Computed values

Task: estimate the PBEsol result for the (111) face of vacancy-ordered double perovskite Rb2TiCl6 (11.4 Å film).
Answer: ionization potential (IP) 6.7 eV

Task: estimate the PBEsol result for the (11-20) face of InBP2 in P3m1 (3.7 Å film).
Answer: ionization potential (IP) 5.4 eV

Q: What does HSE06 give for the (010) surface of YGaAl2N4 in C2/m (7.7 Å film) (remark: doubtful: the cells may differ in a second way, such as a distortion that only some of them made, so their differences needn't come from the stated change)?
A: The ionization potential (IP) is 4.7 eV.

Task: estimate the WC result for the (11-20) face of beta-KBiS2 (8.3 Å film).
Answer: ionization potential (IP) 4.4 eV

Q: What does LDA give for the (11-20) face of ordered ZnSe0.5Te0.5 in P3m1 (4.2 Å film)?
A: The ionization potential (IP) is 6.0 eV.

Q: What does HSE06@PBE give for the (110) surface of cubic BAs in F-43m (6.7 Å film)?
A: The ionization potential (IP) is 5.6 eV.

Q: What does PBEsol give for the (001) face of GaCl2 in Pnna (9.5 Å film)?
A: The ionization potential (IP) is 7.0 eV.

Q: What does PBE0@PBE give for the (010) face of ordered GeS0.5Te0.5 in Cm (8.0 Å film)?
A: The ionization potential (IP) is 5.3 eV.

Q: What does PBE give for the (100) face of ordered Sn0.5Ge0.5O2 in Cmmm (9.7 Å film)?
A: The ionization potential (IP) is 7.7 eV.

Task: estimate the r2SCAN result for the (001) face of B1 KF (16.3 Å film).
Answer: ionization potential (IP) 6.3 eV
In the lab, KF (Fm-3m) shows an ionisation energy of 10.44 eV (photoelectric threshold).

Task: estimate the PBE result for the (010) face of Ta2O5 in Cmmm (13.1 Å film).
Answer: ionization potential (IP) 5.6 eV

Task: estimate the r2SCAN result for the (010) face of ordered Mg0.5Cd0.25Zn0.25O in Cm (5.1 Å film).
Answer: ionization potential (IP) 5.8 eV

Task: estimate the PBEsol result for a (110) film of MgTe (about 12 Å thick).
Answer: ionization potential (IP) 4.7 eV

Task: estimate the r2SCAN result for a two-dimensional structure of WSeTe (remark: doubtful).
Answer: ionization potential (IP) 5.5 eV

Q: What does PBE+D3(BJ) give for a two-dimensional structure of ordered MoS1.5Se0.5 in Cm (1 layer) (remark: doubtful)?
A: The ionization potential (IP) is 6.0 eV.

Task: estimate the r2SCAN+D4 result for the (11-20) face of ordered Hg0.5Mg0.5Se0.5Te0.5 in R3m (13.5 Å film).
Answer: ionization potential (IP) 5.5 eV

Q: What does HSE06 give for the (11-20) surface of In2AlNP2 in P3m1 (5.8 Å film)?
A: The ionization potential (IP) is 5.7 eV.

Task: estimate the PBEsol result for the (10-10) surface of wurtzite SiGe in P63mc (13.6 Å film, hydrogen-capped).
Answer: ionization potential (IP) 4.3 eV

Q: What does r2SCAN+rVV10 give for a two-dimensional structure of VOBr in Pmmn (2 layers)?
A: The ionization potential (IP) is 5.4 eV.

Q: What does HSE06@PBE give for the (100) surface of orthorhombic MgSiN2 in Pna21 (13.2 Å film)?
A: The ionization potential (IP) is 5.7 eV.

Q: What does LDA give for the (100) face of PbFCl-type ZrOS (7.2 Å film)?
A: The ionization potential (IP) is 6.2 eV.

Task: estimate the r2SCAN+rVV10 result for a two-dimensional structure of ordered SnSe0.5Te0.5 in C2/m (1 layer).
Answer: ionization potential (IP) 4.3 eV

Q: What does PBE+D3(BJ) give for the (11-20) face of CuPt-ordered Ga0.5Al0.5As (10.1 Å film)?
A: The ionization potential (IP) is 5.0 eV.

Task: estimate the PBEsol result for the (001) face of MgZr2O5 in Cmcm (10.4 Å film).
Answer: ionization potential (IP) 5.4 eV

Q: What does rev-vdW-DF2 give for a two-dimensional structure of ordered Sn0.5Ge0.5Se0.5Te0.5 in Pm (1 layer) (remark: doubtful)?
A: The ionization potential (IP) is 4.3 eV.

Task: estimate the HSE06 result for the (10-10) face of wurtzite InN in P63mc (9.1 Å film).
Answer: ionization potential (IP) 5.6 eV

Q: What does r2SCAN give for the (0001) face of sapphire (Al2O3) (6.5 Å film)?
A: The ionization potential (IP) is 7.5 eV.

Q: What does HSE06@PBE give for a sheet of Sn3ZnO4 in Pmm2 (3 layers) (remark: doubtful)?
A: The ionization potential (IP) is 4.2 eV.

Q: What does PBE give for the (110) face of thortveitite (Sc2Si2O7) in C2/m (5.1 Å film)?
A: The ionization potential (IP) is 6.9 eV.

Q: What does r2SCAN+D3(BJ)-ATM give for the (110) face of BSbO4 in I41/amd (6.7 Å film)?
A: The ionization potential (IP) is 8.4 eV.

Task: estimate the PBEsol result for the (010) surface of TiSiO4 in Cmmm (9.5 Å film).
Answer: ionization potential (IP) 7.4 eV

Task: estimate the PBE result for the (110) face of Ca3BN3 in P4/mmm (12.6 Å film).
Answer: ionization potential (IP) 2.8 eV